DFT results

| formula | system | method | remark | result |
|---|---|---|---|---|
| wurtzite AlN with 8.33% Sr and 8.33% Hf on the cation sublattice | no applied stress, one quasirandom Al₄₀Sr₄Hf₄N₄₈ supercell, lowest-energy route found for polarity inversion of 48 f.u., path unconstrained | DFT-PBEsol | not checked against measurements | switching barrier 75.5 meV per formula unit |
| Ga-doped polar orthorhombic Hf₀.₅Zr₀.₅O₂ (Pca2₁) with Ga on 12.5% of cation sites and charge-compensating vacancies on 3.12% of O sites | (001) film under +2% biaxial strain, one quasirandom Hf₁₄Zr₁₄Ga₄O₆₂ supercell, lowest of the unconstrained polarization-reversal paths found, 32 f.u. reversed | HSE06 on r2SCAN+rVV10 geometries | not checked against measurements; the polar phase is strongly distorted | switching barrier 61.3 meV per formula unit |
| wurtzite Al₀.₇₅Sc₀.₂₅N carrying Be on the cation sublattice at 2.08% site occupancy and O on the anion sublattice at 2.08% site occupancy | no applied stress, one quasirandom Al₃₅Sc₁₂BeN₄₇O supercell, lowest-energy route found for polarity inversion of 48 f.u., path unconstrained | DFT-r2SCAN | not checked against measurements | switching barrier 64.6 meV per formula unit |
| Ca-doped wurtzite Zn₀.₆₇Mg₀.₃₃O with Ca on 4.17% of cation sites | zero stress, single Zn₃₀Mg₁₆Ca₂O₄₈ SQS, homogeneous polarization switching via the nonpolar h-BN-like phase | DFT-r2SCAN | not checked against measurements | switching barrier 54.7 meV per formula unit; energy of the reversed state relative to the start, with the dopants left in place 0.4 meV per formula unit; spontaneous polarization (half the charge switched along c) 79.8 μC/cm² |
| Sc/Mo co-substituted Pca2₁ Hf₀.₅Zr₀.₅O₂ (Sc on 12.5% of cation sites, Mo on 6.25% of cation sites) | zero stress, one Hf₁₃Zr₁₃Sc₄Mo₂O₆₄ SQS supercell, coherent switching, oxygen moving across the cation planes, Pbcm pathway | r2SCAN+rVV10 | not checked against measurements | switching barrier 158.1 meV per formula unit; energy of the reversed state relative to the start, with the dopants left in place 0.8 meV per formula unit; spontaneous polarization (half the charge switched along c) 71.6 μC/cm² |
| polar orthorhombic (Pca21) Hf0.5Zr0.5O2 | (011) film at 0% biaxial strain, one quasi-random Hf16Zr16O64 cell, uniform polarization reversal with the polar and spacer layers swapping roles | DFT-PBEsol | not checked against measurements | switching barrier 61.1 meV per formula unit; spontaneous polarization (half the charge switched along c) 54.4 μC/cm² |
| wurtzite AlN with Zn on 16.7% of the cation sites and Ti on 16.7% of the cation sites | (0001) film at +2% biaxial strain, one quasi-random Al32Zn8Ti8N48 cell, uniform polarization reversal through the layered hexagonal structure | DFT-PBEsol | not checked against measurements | switching barrier 169.2 meV per formula unit; energy of the reversed state relative to the start, with the dopants left in place -2.5 meV per formula unit; spontaneous polarization (half the charge switched along c) 117.2 μC/cm² |
| polar orthorhombic (Pca21) HfO2 with Ba on 3.12% of the cation sites and W on 3.12% of the cation sites | stress-free, one quasi-random Hf30BaWO64 cell, uniform polarization reversal through the tetragonal structure | DFT (LDA) | not checked against measurements; the tetragonal structure is distorted | switching barrier 64.1 meV per formula unit; energy of the reversed state relative to the start, with the dopants left in place -11.0 meV per formula unit; spontaneous polarization (half the charge switched along c) 55.8 μC/cm² |
| polar orthorhombic (Pca21) ZrO2 with La on 6.25% of the cation sites and Ta on 6.25% of the cation sites | (001) film at +2% biaxial strain, one quasi-random Zr28La2Ta2O64 cell, lowest unconstrained path found for polarization reversal in 32 formula units | r2SCAN+rVV10 | not checked against measurements; the path passes a structure below both polar states; its saddle is one of uniform reversal | switching barrier 7.9 meV per formula unit |
| polar orthorhombic (Pca21) ZrO2 with Al on 12.5% of the cation sites and compensating vacancies on 3.12% of the O sites, with the dopants clustered on neighbouring sites | stress-free, Zr28Al4O62 cell, uniform polarization reversal with the polar and spacer layers swapping roles | DFT (LDA) | not checked against measurements | switching barrier 40.9 meV per formula unit; energy of the reversed state relative to the start, with the dopants left in place 31.4 meV per formula unit; spontaneous polarization (half the charge switched along c) 45.3 μC/cm² |
| polar orthorhombic (Pca21) Hf0.5Zr0.5O2 with Sr on 6.25% of the cation sites and compensating vacancies on 3.12% of the O sites | (001) film at -2% biaxial strain, one quasi-random Hf15Zr15Sr2O62 cell, uniform polarization reversal with the polar and spacer layers swapping roles | DFT-PBEsol | not checked against measurements | switching barrier 67.1 meV per formula unit; energy of the reversed state relative to the start, with the dopants left in place 65.1 meV per formula unit; spontaneous polarization (half the charge switched along c) 51.8 μC/cm² |
| polar orthorhombic Hf₀.₅Zr₀.₅O₂ with Sn substituting for 6.25% of the cations | uniform switching through the tetragonal structure, (001) film, ε_biax = +2%, one quasirandom Hf₁₅Zr₁₅Sn₂O₆₄ cell | DFT (LDA) | not checked against measurements; the tetragonal structure is no minimum here, so the path may pass by others | switching barrier 53.2 meV per formula unit; energy of the reversed state relative to the start, with the dopants left in place 1.5 meV per formula unit; spontaneous polarization (half the charge switched along c) 48.0 μC/cm² |
| Sr-doped polar orthorhombic Hf₀.₅Zr₀.₅O₂ (Pca2₁) with Sr on 3.12% of cation sites and charge-compensating vacancies on 1.56% of O sites | uniform switching through the tetragonal structure, (111) film, ε_biax = +2%, one quasirandom Zr₁₆Hf₁₅SrO₆₃ cell | DFT-PBEsol | not checked against measurements; the tetragonal structure is no minimum here, so the path may pass by others | switching barrier 32.6 meV per formula unit; energy of the reversed state relative to the start, with the dopants left in place 14.4 meV per formula unit; spontaneous polarization (half the charge switched along c) 43.2 μC/cm² |
| polar orthorhombic Hf₀.₅Zr₀.₅O₂ with Ce substituting for 12.5% of the cations | uniform switching through the tetragonal structure, (111) film, ε_biax = 0%, one quasirandom Hf₁₄Zr₁₄Ce₄O₆₄ cell | r2SCAN+rVV10 | not checked against measurements | switching barrier 42.1 meV per formula unit; energy of the reversed state relative to the start, with the dopants left in place 3.4 meV per formula unit; spontaneous polarization (half the charge switched along c) 48.4 μC/cm²; spontaneous polarization (normal to the film) 28.2 μC/cm² |
| polar o-Hf₀.₅Zr₀.₅O₂ co-doped with cation-site Al (6.25%) and anion-site F (3.12%) | fully relaxed at zero stress, one Hf₁₅Zr₁₅Al₂O₆₂F₂ special quasirandom structure, uniform switching path that exchanges the polar and spacer layers | DFT-r2SCAN | not checked against measurements; another path to the same state is lower | switching barrier 44.8 meV per formula unit |
| wurtzite AlN with Ca on 16.7% of the cation sites and Hf on 16.7% of the cation sites | (0001) film at -2% biaxial strain, one quasi-random Al32Ca8Hf8N48 cell, uniform polarization reversal through the layered hexagonal structure | HSE06 on r2SCAN+rVV10 geometries | not checked against measurements | switching barrier 448.0 meV per formula unit |